Calculated properties

Bi$_{0.1}$Lu$_{0.9}$VO$_4$ [#88], disordered solid solution; DFT-HSE06; bandgap calculated with spin–orbit coupling (SOC) 3.73 eV
(10-11) Ca$_2$MgO$_3$ surface [#164], terminated by half a layer of O, with Ca, O and Mg beneath, from the bulk band edges; DFT-r2SCAN; conduction band minimum below the vacuum level 0.29 eV
(110) Ruddlesden-Popper Ba$_2$ZrO$_4$ surface [#139], terminated by half a layer of O, with Ba$_2$ZrO$_2$ beneath; DFT-r2SCAN; offset of occupied surface levels above the VB edge 0.16 eV; azimuthally averaged tensile surface stress 0.4 N/m
(0001) Ti$_2$TlC MAX phase surface, terminated by half a layer of Tl, with Ti beneath; DFT-r2SCAN; γ$_{surf}$ 1.75 J/m^2
CdS0.5Se0.5 [P63mc], random alloy; r²SCAN+rVV10; mixing energy 4.0 meV/atom; symmetric Margules parameter W 0.032 eV per shared site; density 5.23 g cm⁻³; excess volume relative to Vegard's law -0.1 %
(110) Zr$_3$Zn$_3$N surface [#227], terminated by half a layer of Zn, with 2 Zr beneath; DFT-r2SCAN; electron work function 3.53 eV
ordered Hf$_{0.5}$Zr$_{0.5}$O$_2$ [#7], pair made of Hf-site Mg and Zr-site Y (MgHf–YZr), ordered arrangement of the alloy atoms; DFT-HSE06; E$_b$ (Fermi energy at mid-gap, isolated defects minus complex) -0.24 eV; E$_b$ (Fermi energy at the conduction band edge, isolated defects minus complex) -0.24 eV
ferroelectric LN [#161], Li-site Cr (CrLi); DFT-HSE06 (remark: further charges may be stable); (+5/+4) CTL above the VBM 0.79 eV; (+5/+4) CTL below the CBM 4.33 eV; (+4/+3) CTL above the VBM 0.92 eV; (+4/+3) CTL below the CBM 4.20 eV; (+3/+2) CTL above the VBM 1.54 eV; (+3/+2) CTL below the CBM 3.58 eV
zirconium dioxide [#29], Zr-site Y (YZr); r²SCAN with HSE06 band edges; N$_{unpaired}$ (q = +1) 0.00; N$_{unpaired}$ (q = 0) 1; N$_{unpaired}$ (q = -1) 0.00
(120) stannous oxide surface [#31], O-terminated, with Sn beneath, from the bulk band edges; r²SCAN+rVV10; IP 5.07 eV [experimental value: SnO (P4/nmm): ionisation energy 4.65 eV (film, p-type, measured in air, photoelectron spectroscopy in air)]
CaGaN [#129], Al in dilute solid solution; DFT-r2SCAN (remark: it replaces Ga; with a chemical potential of -0.5 eV for the replaced atom); heat of solution with respect to the pure elemental solute -0.76 eV
NH$_4$V(NH$_3$)O(PO$_4$) [#4], (001) surface, H-terminated, with H, N and H beneath, from the bulk band edges; r²SCAN+U+rVV10; conduction band minimum below the vacuum level 1.28 eV
AsP$_5$ [#8], P-site N (NP), Wyckoff position 2a at (0.6, 0, 0.7), chemical potentials most favourable to the defect; r²SCAN+rVV10 with HSE06 band edges; defect formation energy at the valence band maximum (q = 0) 1.91 eV; defect formation energy at the valence band maximum (q = -1) 2.81 eV; defect formation energy at the valence band maximum (q = -2) 3.49 eV
(101) BaPt$_2$P surface [#141], Pt-terminated, with Ba beneath; r²SCAN+rVV10; electron work function 3.17 eV
LiHo$_3$Ge$_2$O$_8$F$_2$ [#15], F-site S (SF); DFT-HSE06 (remark: further charges may be stable; 4f levels left out); (+3/+1) CTL above the VBM 2.47 eV; (+3/+1) CTL below the CBM 3.71 eV; (+1/-1) CTL above the VBM 2.64 eV; (+1/-1) CTL below the CBM 3.54 eV
(11-20) Sc$_4$NiPt$_2$Zn surface [#166], Sc$_4$NiPt$_2$Zn-terminated, with Sc$_4$NiPt$_2$Zn beneath; DFT-r2SCAN; γ$_{surf}$ 1.33 J/m^2